Calculations on the gas-phase ion-pair formation e⁻ + GeF2(OH)2 → GeF(OH)2⁺ + F⁻ + e⁻ with PBE0-D3(BJ)//ωB97X-D3(BJ) (remark: not checked against measurements) yield a 0 K thermochemical threshold energy of 10.45 eV.
Calculations on Mo(C6H6)2 adsorbate on the clean (0001) surface of cobalt (coverage 1.19 per nm², intact) with rev-vdW-DF2 (remark: partly dissociated, with a bond stretched by over 18%) yield a length of the shortest adsorbate-to-surface Mo-Co bond of 2.49 angstrom.
With binary-encounter-Bethe (BEB) theory on Hartree-Fock orbitals with an ωB97M-V threshold, we obtain for gaseous Si(NCO)4 (name: tetrakis(isocyanato)silane) (remark: not checked against measurements) a total electron ionization cross section at 100 eV of 17.4 Å², a total electron ionization cross section at 200 eV of 15.0 Å², a total electron ionization cross section at 500 eV of 9.39 Å² and a total electron ionization cross section at 1000 eV of 5.85 Å².
Calculations on an interstitial nitrogen atom (N_i) in m-hafnium(IV) oxide (in its lowest form at each charge) with HSE06 (remark: not checked against measurements) yield a change in charged-state formation energy at EF = VBM, q = +1, hydrostatic ΔV/V = -1.5% of 47 meV, a change in charged-state formation energy at EF = VBM, q = +1, hydrostatic ΔV/V = +1.5% of -52 meV, a strain-induced shift in formation energy under -2% in-plane biaxial strain on (001), q = +1, EF = E_VBM of 183 meV, a strain-induced shift in formation energy under +2% in-plane biaxial strain on (001), q = +1, EF = E_VBM of -169 meV, a change in defect formation energy at -1% strain under uniaxial stress along [100], charge state +1, Fermi level at the VBM of -5 meV and a change in defect formation energy at +1% strain under uniaxial stress along [100], charge state +1, Fermi level at the VBM of 5 meV.
Calculations on an antimony substitutional on silicon (Sb_Si) in sinoite (disilicon dinitride oxide) with r2SCAN with HSE06 band edges (remark: an unsure finite-size correction; the host's gap may be too narrow; this method missed its lab check) yield a (3−/−) level relative to the valence band maximum of 5.71 eV and a (3−/−) level's depth below the conduction band minimum of 0.90 eV.
With r²SCAN, we obtain for orthorhombic Pca2_1 Hf0.5Zr0.5O2 with Y and Sc on 3.12% and 3.12% of the cation sites and compensating V_O on 1.56% of the O sites (stress-free, one quasi-random Hf15Zr15YScO63 cell) a mean static dielectric constant at fixed strain of 23.3, a clamped static relative permittivity along a (long axis) of 20.3, a static relative permittivity εr along the b axis at constant strain of 24.8 and a polar-axis (c) static dielectric constant, strain-clamped of 24.9.
Calculations on ZnO (wurtzite), Mg content 16.7% of cation sites ((0001) film at -1% biaxial strain, one quasi-random Zn40Mg8O48 cell) with r2SCAN+rVV10 yield a mean Z*⊥(Zn), perpendicular to c of 2.03 e, a Z*33(Zn), mean, with axis 3 along c of 2.11 e, a mean Z*⊥(Mg), perpendicular to c of 1.91 e, a Z*33(Mg), mean, with axis 3 along c of 1.96 e, a mean Z*⊥(O), perpendicular to c of -2.01 e and a Z*33(O), mean, with axis 3 along c of -2.08 e.
With rev-vdW-DF2, we obtain for an ordered monolayer of the amine C8H19N (R-NH2 → RNH2*, R = octyl) on uncoated Cu2O(111) substrate (3.23 molecules per nm², 1 per cell) (remark: this kind of calculation missed its lab check; a non-stoichiometric surface may be more stable; includes a rearrangement of the surface) an adlayer thickness from the outermost atom of the uncoated surface to that of the adsorbates, disregarding hydrogen of 7.1 angstrom.
With LAK on r2SCAN geometries, we obtain for a Ga atom (bonded to 5 O at 1.90 to 1.97 Å) in Ga2O3 (amorphous) (defect-free, quenched sample 1) (remark: such values missed their lab check; a learned potential made the glass) a gallium-71 quadrupolar coupling C_Q of -11.9 MHz.
Calculations on the gas-phase dissociation butyrolactone⁺ → C4H5O2 (SMILES O=C1[CH]CCO1) + H⁺ (parent molecule: γ-butyrolactone) with ωB97M-V//ωB97X-D3(BJ) (remark: not checked against measurements) yield a dissociation energy D_0 of 7.56 eV.
Calculations on an O atom (bonded to 3 Ga and 1 Zn at 1.88 to 2.03 Å) in amorphous In-Ga-Zn-O (In:Ga:Zn = 1:4:1) (defect-free, quenched sample 1) with HSE06 on r2SCAN geometries (remark: such values missed their lab check; a learned potential made the glass) yield a ¹⁷O C_Q of -2.62 MHz.
With HSE06, we obtain for Os on Si's site in beta-Si3N4 in P63/m (net spin 0 μB at charge -2 and 1 μB at charge -3) (remark: one charge is never the lowest (negative U); the spin is unsure; such values missed their lab check) a relaxation energy in charge state -2, from the equilibrium geometry of charge state -3 of 1.23 eV, a Huang–Rhys factor for lattice relaxation after the charge-state change -3 → -2, evaluated in charge state -2 of 27, a ħω_eff, charge state q = -2, along the -2/-3 configuration coordinate of 40 meV, a relaxation energy in charge state -3, from the equilibrium geometry of charge state -2 of 0.92 eV, a Huang–Rhys factor for lattice relaxation after the charge-state change -2 → -3, evaluated in charge state -3 of 22 and a ħω_eff, charge state q = -3, along the -2/-3 configuration coordinate of 35 meV.